Simulation summary

* tetragonal BrCa3Cl2P [P4/mmm]: PET-MAD-S 1.6+D3(BJ) (machine-learned potential) formation enthalpy -2.31 eV per atom
* trigonal hafnium zirconium tin oxide HfZrSnO6 [P3m1]: r2SCAN formation enthalpy -3.07 eV per atom
* Cd4Bi2O [I4/mmm]: PBEsol formation enthalpy -0.14 eV per atom
* monoclinic As3Co4Hf8P [Cm]: r2SCAN formation enthalpy -0.80 eV per atom
* CsPbBr3 [R-3c]: HSE06 formation enthalpy -1.46 eV per atom
* tetragonal Ti2NiZn5 intermetallic [I4/mmm]: MACE-MPA-0 (machine-learned potential) formation enthalpy -0.19 eV per atom
* tetragonal Ag12NiIn3 intermetallic [P4/mmm]: LDA (remark: doubtful: it includes the strain energy of another functional's geometry) formation enthalpy 0.03 eV per atom
* ScGaO3 [P63/mmc]: MACE-MPA-0 (machine-learned potential) formation enthalpy -2.62 eV per atom
* tetragonal zirconium vanadium copper germanide ZrVCu2Ge4 [P4mm]: r2SCAN formation enthalpy -0.29 eV per atom
* triclinic As3Be2GePSn [P1]: N12 (remark: doubtful: it includes the strain energy of another functional's geometry) formation enthalpy -0.15 eV per atom
* hexagonal Nb6FeBi2 intermetallic [P-62m]: LDA (remark: doubtful: it includes the strain energy of another functional's geometry) formation enthalpy 0.08 eV per atom
* tetragonal TaW4 intermetallic [I4/m]: HSE06 formation enthalpy -0.08 eV per atom
* orthorhombic lead magnesium zinc sulfide Pb2MgZnS4 [Pmm2]: SevenNet-0 (machine-learned potential) formation enthalpy -0.71 eV per atom
* TlAlPo2 [I4/mcm]: rSCAN formation enthalpy -0.36 eV per atom
* trigonal RhCu2Al3 intermetallic [P-3m1]: PBEsol formation enthalpy -0.53 eV per atom
* tetragonal tin cadmium mercury sulfide SnCd2HgS4 [I-42m]: HSE06 formation enthalpy -0.42 eV per atom